| Formula | Case | Theory | Remark | Distance covered in the barrier-crossing hop [angstrom] | Largest net host-atom displacement for the hop across the barrier [angstrom] | Single-jump Ea from the less stable side (coarser settings) [eV] | Hopping barrier for that one jump from its deeper minimum, using coarser settings [eV] |
|---|---|---|---|---|---|---|---|
| densified SiO2 glass | one H2 molecule, one amorphous cell, at its Si10O10 ring bottleneck, nearest atom 2.13 Å from the center in the gas-free matrix, minimum penetrant–matrix distance H–O 2.19 Å | r²SCAN+rVV10 | the glass is a bond-switching model | 4.5 | 0.2 | 0.40 | 0.63 |
| amorphous Si4O5N2 | one H2 molecule, at one cell's bottleneck, in a ring of 6 Si, 3 N and 3 O atoms, centred 2.02 Å from the nearest atom of the undisturbed glass, closest contact H to O 2.31 Å | r²SCAN+rVV10 | a learned potential made the glass | 3.9 | 0.3 | 0.14 | 0.51 |
| fluorosilicate glass (SiOF) with 7% F (modelled as Si36F8O68) | one Ne atom, at one cell's bottleneck, in a ring of 7 Si and 7 O atoms, centred 2.04 Å from the nearest atom of the undisturbed glass, closest contact Ne to O 2.49 Å | r²SCAN+rVV10 | the glass is a bond-switching model | 5.3 | 0.2 | 0.23 | 0.34 |
| organosilicate glass (SiCOH) with CH3/Si = 1/3 (Si30C10O55H30 model) | one NH3 molecule, one amorphous cell, at its Si10O10 ring bottleneck, nearest atom 0.9 Å from the center in the gas-free matrix, minimum penetrant–matrix distance H–O 2.10 Å | r²SCAN+rVV10 | the glass is a bond-switching model; a lower path may be missing | 3.2 | 1.4 | 0.12 | 0.65 |
| amorphous SiOCN with 11 at.% H (Si40O40N18C10H14 model) | one NH3 molecule, in the ring of 7 Si, 2 N and 5 O forming one cell's limiting constriction, whose centre lies 1.31 Å from the nearest atom of the undistorted network, shortest contact 1.53 Å for H···O | r²SCAN+rVV10 | the glass is a bond-switching model | 5.6 | 0.7 | 1.11 | 1.70 |
| porous organosilicate glass (SiCOH) with two methyl groups to three Si (modelled as Si27C18O45H54) | one H2O molecule, at one cell's bottleneck, centred 2.9 Å from the nearest atom of the undisturbed glass, closest contact H to O 2.08 Å | r²SCAN+rVV10 | the glass is a bond-switching model; a lower path may be missing | 6.3 | 0.1 | 0.08 | 0.19 |
| amorphous sp²-bonded BN | one Ne atom, at one cell's bottleneck, in a ring of 7 B and 7 N atoms, centred 1.63 Å from the nearest atom of the undisturbed glass, closest contact Ne to N 2.33 Å | r²SCAN+rVV10 | the glass is a bond-switching model; bonds of the glass change | 5.1 | 0.2 | 0.66 | 1.70 |
| amorphous SiCN:H with a hydrogen content of 39 at.% (simulation cell Si36N22C28H54) | one He atom, at the bottleneck in one glass model, encircled by 13 Si, 10 C and 3 N atoms, centred 1.98 Å from the closest atom of the undistorted host, tightest contact 2.04 Å from guest He to host H | r²SCAN+rVV10 | the glass is a bond-switching model | 5.4 | 0.0 | 0.17 | 0.17 |
| amorphous SiO2 with one OH group to six Si (modelled as Si36O75H6) | one He atom, at one cell's bottleneck, in a ring of 7 Si and 7 O atoms, centred 1.98 Å from the nearest atom of the undisturbed glass, closest contact He to H 2.07 Å | r²SCAN+rVV10 | the glass is a bond-switching model | 5.9 | 0.1 | 0.29 | 0.32 |
| amorphous SiOₓ with x = 1.75 (modelled as Si40O70) | one H2O molecule, at one cell's bottleneck, in a ring of 11 Si and 9 O atoms, centred 2.03 Å from the nearest atom of the undisturbed glass, closest contact H to O 1.68 Å | r²SCAN+rVV10 | the glass is a bond-switching model | 5.1 | 0.1 | 0.72 | 0.75 |
| PSG with a 1:8 P:Si atomic ratio (modeled as Si32P4O74) | one HCl molecule, in the ring of 9 Si, 1 P and 10 O forming one cell's limiting constriction, whose centre lies 2.14 Å from the nearest atom of the undistorted network, shortest contact 2.06 Å for H···O | r²SCAN+rVV10 | the glass is a bond-switching model; for the intact gas, which may also react with the glass; a lower path may be missing | 3.2 | 0.7 | 0.06 | 1.29 |
| C96H54 model of a-C:H at 36 at% H | one HF molecule, bottleneck in one amorphous cell, ringed by 17 C atoms, centred 1.6 Å from the closest atom of the unperturbed matrix, shortest contact d(F–H) = 1.91 Å | r²SCAN+rVV10 | the glass is a bond-switching model | 4.5 | 0.2 | 0.87 | 1.05 |
| amorphous SiC:H with a hydrogen content of 42 at.% (simulation cell Si40C44H60) | one Kr atom, bottleneck geometry for a single cell: centre to nearest atom of the empty glass 1.01 Å, shortest guest–glass separation Kr···H 2.29 Å | r²SCAN+rVV10 | the glass is a bond-switching model | 6.7 | 0.7 | 1.54 | 3.00 |
| BPSG (Si28B6P4O75 model, Si:B:P = 14:3:2) | one NH3 molecule, bottleneck in one cell, ring of 8 Si + 3 B + 1 P + 12 O, center 2.08 Å from the closest atom of the pristine glass, closest contact d(H–O) = 1.91 Å | r²SCAN+rVV10 | the glass is a bond-switching model; a lower path may be missing | 2.4 | 0.5 | 0.49 | 0.82 |
| amorphous-phase Al2O3 | one He atom, at the diffusion-path bottleneck for a single cell, surrounding ring of 5 Al and 5 O, nearest atom of the undisturbed glass 1.58 Å from the centre, closest gas–glass pair He–Al at 1.74 Å | r²SCAN+rVV10 | a learned potential made the glass; bonds of the glass change | 6.3 | 0.1 | 1.44 | 1.59 |
| amorphous silicon oxycarbide with 9% C and no H (modelled as Si42C10O64) | one HF molecule, at one cell's bottleneck, in a ring of 10 Si, 1 C and 9 O atoms, centred 2.41 Å from the nearest atom of the undisturbed glass, closest contact H to O 1.63 Å | r²SCAN+rVV10 | the glass is a bond-switching model; for the intact gas, which may also react with the glass; one of the path's saddles is unconfirmed, so the barrier may be too low | 3.1 | 0.1 | 0.11 | 0.26 |
| Si44N62H26 supercell representing amorphous SiN:H with 20 at% H | one NO molecule, one cell, at the bottleneck, ring composition Si8N8, d(center–nearest atom, pristine glass) = 1.18 Å, contact d_min(N···N) = 1.94 Å | r²SCAN+rVV10 | the glass is a bond-switching model; the search can miss sites where the gas takes an electron or reacts; for the intact gas, which may also react with the glass; the gas is partly an ion, which semilocal DFT favours | 4.9 | 0.5 | 0.80 | 1.36 |
| CH2-bridged OSG (SiCOH) with CH2 at 25% of the bridging sites (modeled as Si32C16O48H32) | one CO2 molecule, bottleneck site of one cell, centred 1.58 Å from the nearest atom of the original gas-free glass, encircled by 8 Si, 2 C and 6 O ring atoms, nearest contact oxygen to hydrogen at 2.32 Å | r²SCAN+rVV10 | the glass is a bond-switching model | 2.3 | 0.5 | 0.15 | 0.29 |
| amorphous-phase Ta2O5 | one He atom, one amorphous cell, at its Ta5O5 ring bottleneck, nearest atom 1.88 Å from the center in the gas-free matrix, minimum penetrant–matrix distance He–O 2.15 Å | r²SCAN+rVV10 | a learned potential made the glass | 3.4 | 0.2 | 0.06 | 0.74 |
| borosilicate glass (BSG) with 4 B atoms per 15 Si atoms (Si30B8O72 cell) | one H2 molecule, in the ring of 8 Si, 2 B and 10 O forming one cell's limiting constriction, whose centre lies 2.05 Å from the nearest atom of the undistorted network, shortest contact 2.27 Å for H···O | r²SCAN+rVV10 | the glass is a bond-switching model | 5.8 | 0.2 | 0.34 | 0.48 |
| amorphous-phase ZrO2 | one Ne atom, bottleneck geometry for a single cell: centre to nearest atom of the empty glass 1.49 Å, shortest guest–glass separation Ne···O 2.19 Å | r²SCAN+rVV10 | a learned potential made the glass; bonds of the glass change | 1.0 | 1.1 | 0.08 | 0.30 |
| amorphous-phase AlN | one He atom, at the diffusion-path bottleneck for a single cell, surrounding ring of 4 Al and 4 N, nearest atom of the undisturbed glass 1.69 Å from the centre, closest gas–glass pair He–Al at 1.80 Å | r²SCAN+rVV10 | a learned potential made the glass; bonds of the glass change; counted from a lower form of the glass | 2.5 | 0.3 | 0.32 | 1.13 |
| amorphous SiCN:H with a hydrogen content of 21 at.% (simulation cell Si46N32C26H28) | one NO molecule, bottleneck site of one cell, centred 1.43 Å from the nearest atom of the original gas-free glass, encircled by 9 Si, 4 C and 5 N ring atoms, nearest contact nitrogen to hydrogen at 1.84 Å | r²SCAN+rVV10 | the glass is a bond-switching model; the search can miss sites where the gas takes an electron or reacts; for the intact gas, which may also react with the glass | 5.4 | 0.2 | 1.53 | 1.88 |